Q: What does DD-PBE0 on HSE06 geometries give for a tellurium-for-oxygen substitution in bixbyite indium oxide in No. 206 (charge +1, spin 1/2, about C1 symmetry, nucleus: In with 5 O at 2.08 to 2.28 Å and 1 Te at 3.06 Å, 3.06 Å from the atom with the most spin) (remark: this charge is never the stable one; the isotropic part lacks core polarization)?
A: The Fermi contact hyperfine parameter a of ¹¹⁵In is 554 MHz and the anisotropic ¹¹⁵In hyperfine interaction constant b (A∥ = a + 2b) is 25.3 MHz.